Computed values

At the hybrid DFT (HSE06) level, H-decorated O vacancy near the interface of amorphous HfO2 on amorphous SiO2 (2.7 angstroms inside the HfO2 (amorphous) from interface 1) (remark: one site in one model; includes a wider rearrangement of the stack; a lower structure may be missing; the passivant doesn't stay bonded at the defect; a nearby site is lower; a lower state of another sort isn't counted; not checked against measurements) shows a binding energy of H relative to interstitial H at 3.8 Å into the amorphous HfO2, positive for bound, E_F at the a-HfO2 VBM of -0.90 eV.